Formula; Space group; Theory; Long-wavelength refractive index; ε_∞; 589 nm refractive index; Birefringence in the long-wavelength limit; 589 nm birefringence; Energy at which direct absorption first reaches 1 per micrometre [eV]
monoclinic Te6Tl2UY2; C2/m; r2SCAN+rVV10 shifted to the HSE06 gap; 2.85; 8.11; 3.29; 0.107; 0.340; 1.54
SrCuScSe3; Cmcm; r2SCAN shifted to the HSE06 gap; 2.69; 7.26; 3.01; 0.151; 0.198; 1.90